DFT results

## OH/NH-terminated β-Si3N4(0001) with 6.0 OH nm⁻² and 6.0 NH nm⁻², N atom (in C12H33N4Zr; bonded to H, 2 C and Zr; donating an H bond to O) of reacted Zr(NEtMe)4 (turned into C12H33N4Zr (with H from the slab, on O)), adsorbed at an areal density of 0.67/nm²
r2SCAN+rVV10 results
remark: the surface is metastable, as it has a lower form; other products may be lower
bond distance R(N–H): 1.02 Å
shortest N-C bond distance: 1.48 Å
d_max(N–C): 1.49 Å
bond distance R(N–Zr): 2.40 Å
length of the hydrogen bond donated to oxygen, measured between H and the acceptor: 2.11 Å
Δz above the uppermost heavy atom of the adsorbate-free surface: 2.2 Å

## AlN(10-10), with one NH2 on each top Al and one H on each top N, N atom (in C2H8AlN2; bonded to H, N and Al; accepting 2 H bonds from N, donating an H bond to N) of the adsorbed product of the step N-AlEt2* + N2H4 → N-AlEt(NHNH2)* + C2H6 (earlier: AlEt3 monomer binds at N-H and loses Et as C2H6), coverage 1.08 per nm²
r2SCAN+rVV10 results
remark: the product may have lower forms
bond distance R(N–H): 1.02 Å
bond distance R(N–N): 1.45 Å
bond distance R(N–Al): 1.85 Å
minimum H···A hydrogen-bond distance with this atom as acceptor A and N as donor: 2.06 Å
length of the hydrogen bond donated to nitrogen, measured between H and the acceptor: 2.19 Å
Δz above the uppermost heavy atom of the adsorbate-free surface: 0.9 Å